Calculated properties

TiNb2Si2 (P4/mbm, tetragonal) | HSE06 hybrid DFT | formation energy from the elements -0.89 eV atom⁻¹
Ge4C (R3m, rhombohedral) | PET-OMat-S (machine-learned potential) (remark: without LO-TO splitting) | top zone-centre optical mode 604 cm⁻¹
K2NaLiTeSe (I212121, orthorhombic) | DFT (PBEsol) | formation energy from the elements -1.06 eV atom⁻¹
SiGeS2Se2 (Imma) | HSE06+D3(BJ) | cell volume per atom 24.0 Å3/atom
KMgSb (P63/mmc) | HSE06 hybrid DFT | formation energy from the elements -0.56 eV atom⁻¹
SrCa2P2 (P-3m1, trigonal) | HSE06 hybrid DFT | cell volume per atom 28.7 Å3/atom
InGa3Al3Sb7 (R3m, rhombohedral) | HSE06 hybrid DFT | calculated band gap 0.66 eV
D019 WCo3 (P63/mmc, hexagonal), -3% (0001) biaxial strain | DFT (PBEsol) | density of states N(E) averaged over approximately EF ± 0.2 eV 0.864 states/eV per atom | spin polarization near EF -0.46 % | highest spin magnetic moment among all atomic sites 0.231 Bohr magnetons | energy relative to the unstrained structure 44.63 meV atom⁻¹ | average in-plane stress (tensile positive) -22.48 GPa
V7Al (Cmmm, orthorhombic) | r2SCAN meta-GGA | density of states N(E) averaged over approximately EF ± 0.2 eV 1.212 states/eV per atom
InAl2NAs2 (Cm, monoclinic), P = 4 GPa | r2SCAN meta-GGA | density of states N(E) averaged over approximately EF ± 0.2 eV 0.042 states/eV per atom
Hg3Sn2Se4Te (R3m, rhombohedral) | DFT-LDA (remark: doubtful) | density of states N(E) averaged over approximately EF ± 0.2 eV 0.372 states/eV per atom
TaAu (P4/nmm, tetragonal) | r2SCAN meta-GGA (remark: doubtful) | density of states N(E) averaged over approximately EF ± 0.2 eV 0.706 states/eV per atom